methylated amorphous SiO2 (a model of SiOCH), with 2.8 Si-CH3 and 1.4 OH per nm², reaction O-H* + Ta(NtBu)(NMe2)3 → O-Ta(NHtBu)(NMe2)3* (Ta(NtBu)(NMe2)3 = (tert-butylimido)tris(dimethylamido)tantalum), 1.45 nm² cell
functional: r2SCAN+rVV10
remark: this method missed its lab check on barriers; one patch of a glass that a learned potential made; the slab may have a lower form
activation barrier (from the adsorbed state): 0.29 eV
transition-state energy (relative to the separated reactants): -0.80 eV